| Crystal | Symmetry | System | Functional | Remark | Result |
|---|---|---|---|---|---|
| Al2O3 on Si(001) | - | Si atom (bonded to 1 H at 1.67 Å and 4 Si at 2.35 to 2.53 Å; bonded to the added H; 8.4 Å into the Si from the interface) at interstitial H (charge -1; 7.4 Å into the Si from the interface) in a stack | HSE06 ΔSCF | atoms' shifts narrowly missed their lab check; one small model of the interface; the frozen core made Si's shifts 12% too large in test molecules | ΔEB(Si 2p) referenced to the mean EB inside the Si without the defect -0.45 eV |
| a CuInP2S6-type monolayer of CuBiP2S6 at the transition state of uniform reversal with its dipole opposite to the polar form's | - | the polar form is taken with its dipole pointing up, in an applied vertical field D/ε0, positive upward, atoms held fixed | DFT-PBEsol | not checked against measurements | energy relative to its polar form at 2 V/nm 176.11 meV per 10-atom cell |
| amorphous CaMgSi2O6 | - | reaction Si-O + HF → Si-F + H-O of one molecule with one Si-O bond, at one 1.62 Å bond picked for a low transition state, with the attacked Si bonded to 4 O, and the leaving O to 1 Si and 2 Mg at angles of 110° and 120° to the bond | PBE0-D3(BJ) on r²SCAN+rVV10 geometries | the same calculation in r2SCAN+rVV10 missed its lab check on reaction energies; a learned potential made the glass; other bonds change too; the search is unsure in glasses with a metal; the attacked bond doesn't fully break | energy of the product minus that of the free molecule plus the empty glass -0.65 eV |
| BiSbTe₃ | P2/m, no. 10 | substitutional Hf impurity at the Sb site (Hf_Sb), alloy with an ordered atomic arrangement | DD-RSH-CAM | a further charge may be stable; this method missed its lab check | max. stable charge state q 1 e; lowest stable net charge 0.00 e |
| monoclinic HfO₂ | - | S–S complex (S_O–S_O), charge -1, spin 1/2, on the O site with 3 Hf at a mean 2.08 Å and the O site with 3 Hf at a mean 2.08 Å, about C1 symmetry, nucleus: Hf with 7 O at 2.04 to 2.20 Å, 4.02 Å from the atom with the most spin | r²SCAN on HSE06 geometries | - | net spin within the atom's Voronoi cell 0.018 electrons |
| amorphous phase of In-Ga-Zn-O with 10:1:1 cation stoichiometry | - | In atom (bonded to 6 O; 2.40 Å from the defect) at interstitial H (charge -1; as a hydroxyl; nearest metals In at 2.4 Å, In at 2.7 Å, In at 2.8 Å, Ga at 2.9 Å and In at 3.4 Å) | HSE06 on r²SCAN geometries | such values missed their lab check, which had only other elements; a learned potential made the glass; the structure isn't a minimum in HSE06; it may ionize in a larger cell; metals trap two of the electrons, and in HSE06 such forms are almost never as stable as charge +1; includes a lasting rearrangement of the glass | ¹¹⁵In nuclear quadrupole coupling constant (C_Q) 178 MHz |
| WS₂ (monolayer) | - | one impact of a neutral 25 eV H atom, normal incidence, on a line 0.49 Å from S at the top and 1.42 Å from W 1.6 Å below the top, slab at 0 K, depth measured down from the highest host atom, negative above it | r²SCAN molecular dynamics | the pseudopotentials make the closest collision's repulsion too low; one trajectory, not a mean | potential energy change at 6.1 fs 0.97 eV; potential energy change at 7.4 fs 23.14 eV; potential energy change at 12.5 fs 2.11 eV; potential energy change at 19.3 fs 3.68 eV; potential energy change at 26.6 fs 6.29 eV; potential energy change at 32.6 fs 7.44 eV |
| cubic Y₂O₃ | - | substitutional Al impurity at the Y site (Al_Y), Y site with O coordination number 6 and average bond distance 2.28 Å, supercell moment 1 μB for charge +1, 0 μB for charge 0 | HSE06 + one-dimensional multiphonon theory | the carrier changes its orbital on the way; the host also self-traps holes; from an extrapolated curve; such values missed their lab check badly, and real capture can be far faster | hole capture cross section by direct multiphonon emission at 300 K for the defect in charge state 0 2.8e-15 cm²; hole capture cross section by direct multiphonon emission at 150 K for the defect in charge state 0 4.3e-15 cm²; hole capture cross section by direct multiphonon emission at 450 K for the defect in charge state 0 2.1e-15 cm²; Cp (300 K, direct multiphonon capture, defect charge q = 0 before capture) 1.9e-08 cm³/s; apparent activation energy Eσ for hole capture at charge 0, from the cross-section near 300 K -0.02 eV |
| bimolecular oxidative-addition reaction between RuCl₂(CO)₂(g) and CH₄(g) producing RuH(CH₃)Cl₂(CO)₂(g) | - | - | PW6B95-D3(BJ)//ωB97X-D3(BJ) | the same calculation in ωB97M-V missed its lab check on activation energies; a lower saddle may exist | enthalpy change at 298 K from the separated reactants to the singlet activated complex of step 1 of 2 14.1 kJ/mol |
| α-cristobalite SiO₂(101) terminated by 4.9 non-geminal single silanol groups per nm² | - | reaction O-BiCl2* + Sb(SiMe3)3 → O-BiCl(Sb(SiMe3)2)* + SiMe3Cl (ligand swap with a co-reactant; following O-H* + BiCl3 → O-BiCl2* + HCl; the grafted Bi is bonded to one O of the surface), 1.63 nm² simulation cell | rev-vdW-DF2//r²SCAN+rVV10 | not checked against measurements | adsorption energy before reaction (negative if bound) -1.04 eV; energy of the separated products relative to the separated reactants -0.86 eV; energy of the adsorbed products relative to the separated reactants, before desorption -1.10 eV; desorption energy of the gas-phase product 0.23 eV |
| inward diffusion of O at the TiN(100) surface | - | 1.4 O atoms/nm², from the lowest-energy site within 2.15 Å below the surface to the lowest-energy site at a depth of 2.15–4.3 Å | rev-vdW-DF2 | not checked against measurements; a host atom moved far off its site; not the effective barrier, as the route passes a lower minimum that would trap the atom | saddle-point energy relative to the initial site, ZPE not included 3.36 eV |
| bimolecular surface reaction of Al(CH₃)₃ and MoO₂I₂ adsorbates to Al(CH₃)₃I and MoO₂I adsorbates on the (111) face of molybdenum | - | - | harmonic transition-state theory on RPBE//rev-vdW-DF2 | a bond is so stretched that an adsorbate may be little more than its pieces; the barrier may be far too high, as the path may not begin at the reactant's lowest pose; only an estimate, as no saddle converged; further bonds break past the saddle | lg(kf/s⁻¹) at 200 °C, site-normalised, unit coverages -21.1; lg(kf/s⁻¹) at 300 °C, site-normalised, unit coverages -15.2; lg(kf/s⁻¹) at 400 °C, site-normalised, unit coverages -11.1 |
| 4H-SiC | - | C–C complex (C_Si–Cᵢ), 4H polytype, charge -1, spin 1/2, on the quasi-cubic site of Si, about Cs symmetry, nucleus: C with 3 C at 1.43 to 1.54 Å, part of the defect and with the most spin | DFT-HSE06 | - | smallest-magnitude principal component of the carbon-13 HFC tensor 26.8 MHz; intermediate-magnitude principal value of the ¹³C hyperfine tensor 28.1 MHz; A(¹³C) principal value (largest in magnitude) 208 MHz; core-polarization contribution to the ¹³C isotropic hyperfine coupling constant -71.7 MHz |
| clean Ru(0001) | - | band of the rock of CH3 bonded to three Ru (the lower in wavenumber of 2 such; one mode per cell) at the reacting site after the step GaMe3 → GaMe2* + Me*, slab model with a cell area of 1.0 nm² | rev-vdW-DF2 | not checked against measurements; the product may have lower forms | per-cell infrared absorption intensity for light polarized normal to the surface 0.0 km/mol |
| Co | Fm-3m | Br trapped at a vacancy, ferromagnetic, Br next to 12 Co | RPBE | - | Br Bader charge -0.47 e; QTAIM atomic basin volume of Br 16.5 Å^3; magnetic moment on the Br atom 0.13 Bohr magnetons; total magnetic moment difference M_defect − M_perfect -2.1 Bohr magnetons |
| perovskite (SrTiO₃)_8 cell with 1 O missing and Er occupying 2 of the Ti positions | - | lowest-energy configuration found, zero stress, space group P1, pseudocubic axes with a ≤ b ≤ c | r²SCAN+rVV10 | not checked against measurements; omits the quantum motion that keeps real SrTiO3 non-polar; includes local shifts around the defects | average Ti polar off-centering along a 0.017 Å; average Ti polar off-centering along b 0.076 Å; mean Ti polar displacement along the c axis 0.070 Å |
| the gas-phase dissociative electron attachment e⁻ + Cr(CO)5(NH3) → Cr(CO)4(NH3)⁻ + CO | - | - | ωB97M-V//ωB97X-D3(BJ) | not checked against measurements | thermodynamic threshold energy at 0 K 0.47 eV |
| V₂AlC | P6₃/mmc, no. 194 | vacancy-mediated Sc diffusion, substitutional on the Al site, paired with V_Al | DFT-r2SCAN | this method missed its lab check; an upper bound | extrinsic diffusion activation energy (fixed vacancy concentration) 0.91 eV |
| AlN | P63mc | P on N's site at the threading edge (a-type) dislocation, Burgers vector 1/3⟨11-20⟩, line along [0001], glide plane (1-100), core structure: 4 ring, one defect per 10.0 Å of line | HSE06 on r²SCAN geometries | the same calculation in r2SCAN missed its lab check in Si; the clean core has a lower form, which was corrected for; the core shifts or is rebuilt, so it depends on the defects' spacing | dislocation binding energy for a Fermi level 0.5 eV above the valence band maximum, positive if attractive 5.89 eV; dislocation binding energy for a Fermi level 3.72 eV above the valence band maximum, positive if attractive 3.83 eV |
| rupture of the Si–N bond of Si(NH₂)₂(OH)-NH₂ (a molecular model of silicon nitride) by the OH⁻ anion together with the N(CH₃)₄⁺ cation in water | - | reactants plus 3 explicit H2O, preformed etchant complex conc. 1 M, associative mechanism | PBE0-D3(BJ)/SMD//B3LYP-D4 | this method missed its lab check | ΔGPC relative to isolated reactants (T = 25 °C) -50.7 kJ/mol |
| bixbyite In2O3 | Ia-3 | Mg on In's site next to Mg on In's site, in its lowest form at each charge | DFT-HSE06 | not checked against measurements | relaxation volume ΔV_rel of the 0 charge state -7.3 Å^3; biaxial strain coefficient of the defect formation energy ((001) plane, tensile positive), lowest value over all orientations, charge state 0 38 meV/%; max. slope of formation energy vs. (001) biaxial tensile strain across orientational variants of the defect, charge 0 162 meV/%; strain derivative of the defect formation energy for uniaxial stress along [110] (tensile strain positive), charge state 0, minimum over defect orientations 7 meV/%; strain sensitivity of the defect formation energy under [110] uniaxial tensile stress, signed maximum over orientations (q = 0) 85 meV/% |
| surface reaction OH(ads) → H(ads) + O(ads) on Al-terminated NiAl(100) | - | - | optB88-vdW//rev-vdW-DF2 | the same calculation in rev-vdW-DF2 missed its lab check | barrier height from the adsorbed reactant to the transition state 0.74 eV |
| cristobalite-like GeSe₂ | I4̄2d, no. 122 | substitutional I impurity at the Se site (I_Se), μi = μi(pure element) for every species | r²SCAN+rVV10 with HSE06 band edges | not checked against measurements | formation energy with the Fermi level at midgap 1.01 eV; most stable charge state with the Fermi level at midgap 1 e |
| O-site F dopant in amorphous InGaZnO (In/Ga/Zn = 3/1/1) | - | averaged over sites | HISS | a learned potential made the glass; not checked against measurements; the sites that gave a value needn't be typical; some of the neutral vacancies are shallow in r2SCAN, and may ionise in a larger cell | Fermi level, counted upwards from the conduction band minimum, at which the ion takes two electrons and parts into a neutral O vacancy and a distant ion (charge +1) 0.54 eV |